Calculated properties

MnLiKO₂ (space group C2/m), AFM, alternating (010) planes by LDA+U → highest spin moment of any atom 4.438 Bohr magnetons
cubic double perovskite TaBiBa₂O₆ by DFT-PBEsol → enthalpy of formation -2.63 eV atom⁻¹
Bi₅Ir₂O₁₂ (space group C2/m), applied [001]–[010] shear of +0.75% by DFT-PBEsol → near-Fermi-level density of states (DOS, window half-width ≈ 0.4 eV) 0.313 states/eV per atom, strain energy 0.107 meV per atom, shear stress σs 0.320 GPa
ZnBr₂, nanosheet by HSE06@PBE → EA 3.03 eV